PET-OMat-S (machine-learned potential) gives NbTa5S6 in P-31m a polycrystalline transverse sound velocity of 3.139 km/s and an elastic Debye temperature θD of 417.8 K.